First-principles data

formula & symmetry & functional & remark & energy of formation [eV per atom] \\
\hline
Zr$_2$MoCoIr$_2$Si$_3$ & Amm2, #38 & DFT (PBEsol) & - & -0.89 \\
Sr$_2$IrO$_4$ & I4/mmm, #139 & DFT (PBEsol) & - & -2.02 \\
Cu10AlPt & P-62m & revTPSS & - & -0.10 \\
Ni$_7$AuIn$_4$ & P-6m2, #187 & AM05 & doubtful: it includes the strain energy of another functional's geometry & 0.01 \\
Ti4B3C & Pm-3m & DFT (r2SCAN) & - & -0.51 \\
LiFeI4 & P2/m & r2SCAN+rVV10 & - & -0.88 \\
V2CrCu & P4/mmm & RPA@r2SCAN & - & 0.09 \\
GeGaF5 & C2/c & DFT (r2SCAN) & doubtful: it includes the strain energy of another functional's geometry & -2.56 \\
SrSbAsO$_6$ & P312, #149 & SevenNet-l3i5 (machine-learned potential) & - & -1.83 \\
MnRu5Ga4 & P4/mmm & DFT (PBEsol) & - & -0.25 \\
Ti4FeAu & P4/mmm & LAK & doubtful: it includes the strain energy of another functional's geometry & -0.12 \\
LaCoGe$_3$ & I4mm, #107 & DFT (PBEsol) & - & -0.69 \\
HfSi$_3$C$_4$ & Amm2, #38 & DFT (PBEsol) & - & -0.05 \\
Sn$_2$MoSe$_2$Te$_4$ & P3m1, #156 & OFR2 & doubtful: it includes the strain energy of another functional's geometry & -0.10 \\
ordered TiBr$_{2.5}$I$_{0.5}$ & Amm2, #38 & DFT (LDA) & doubtful: it includes the strain energy of another functional's geometry & -1.50 \\
MnFe3N4 & P-43m & PET-OMat-S (machine-learned potential) & - & -0.27 \\